MACE-MPA-0 (machine-learned potential) run on AgMn2GaTe4 (I-42m) (remark: not the ground state) finished: formation energy from the elements = -0.25 eV per atom
optB88-vdW run on GePb2Te3 (P-3m1) finished: formation energy from the elements = -0.34 eV per atom
r2SCAN run on ordered Sn0.875Ge0.125 (I-42m) finished: formation energy from the elements = 0.17 eV per atom
SevenNet-l3i5 (machine-learned potential) run on Fe2CoGa (F-43m) finished: formation energy from the elements = -0.15 eV per atom
HSE06 run on RbCsHg2As2 (P-3m1) finished: formation energy from the elements = -0.42 eV per atom
LDA run on Mg2AuAg (Fm-3m), initial space group: Fm-3m (remark: doubtful: it includes the strain energy of another functional's geometry) finished: formation energy from the elements = -0.46 eV per atom
RPA@r²SCAN run on KRhTe2 (P-3m1) finished: formation energy from the elements = -0.72 eV per atom
PBEsol run on BaPbO3 (R-3) finished: formation energy from the elements = -1.74 eV per atom
HSE06 run on Pt3In (P6_3/mmc) (remark: doubtful: it includes the strain energy of another functional's geometry) finished: formation energy from the elements = -0.46 eV per atom
r2SCAN run on ordered Hg0.8Cd0.2Te (I-4m2) finished: formation energy from the elements = -0.26 eV per atom
PBEsol run on AgH3NBr (P21/m) finished: formation energy from the elements = -0.44 eV per atom
r2SCAN run on Cs2Ta2TeSSe4 (P1) finished: formation energy from the elements = -1.14 eV per atom